DFT results

| compound | theory | remark | result |
|---|---|---|---|
| I4/mmm MoSi2(110) on F-43m BeTe(110) | r2SCAN+rVV10 with HSE06 band edges | this method failed a lab check: a barrier's change between two metals on one substrate | n-type Schottky barrier height 1.51 eV; p-type Schottky barrier height 0.872 eV |
| KCl(100) on an As₂Se₃(010) substrate, lattice match 2 | r2SCAN+rVV10 with HSE06 band edges | - | valence band offset (KCl relative to As₂Se₃) -1.78 eV; conduction band offset (KCl relative to As₂Se₃) 2.85 eV |
| OsAl₂(001)/Ba₃V₂O₈(011̄2) | r2SCAN+rVV10 | - | work of separation 1.13 J/m^2; minimum interfacial distance 1.82 angstrom; interface dipole barrier 1.28 eV |
| Ir(100)/MoO₃(100) | r2SCAN+rVV10 | - | minimum interfacial distance 1.95 angstrom; interface dipole barrier -0.860 eV |
| MgCl₂(0001) on a LaSeF(0001) substrate | r2SCAN+rVV10 with HSE06 band edges | - | valence band offset (MgCl₂ relative to LaSeF) -4.45 eV; conduction band offset (MgCl₂ relative to LaSeF) 0.101 eV |
| ZrN(100)/LiF(100) | r2SCAN+rVV10 | this method failed a lab check: work of separation | work of separation 0.422 J/m^2 |
| Ni₃C(011̄2)/AlGaN₂(010) [wurtzite (10-10)] | r2SCAN+rVV10 | - | minimum interfacial distance 1.91 angstrom; interface dipole barrier 0.0171 eV |
| Si(100) on a Bi₄Ge₃O₁₂(100) substrate, lattice match 2 | r2SCAN+rVV10 with HSE06 band edges | - | valence band offset (Si relative to Bi₄Ge₃O₁₂) 2.40 eV; conduction band offset (Si relative to Bi₄Ge₃O₁₂) -1.07 eV |